Simulation summary

Q: What does DD-r²SCANH give for KMg4As3 (R-3m)?
A: The calculated VBM–CBM gap is 2.01 eV.

Q: What does SG4 give for Sr3AsBr3 (Pm-3m)?
A: The enthalpy of formation is -1.83 eV atom⁻¹.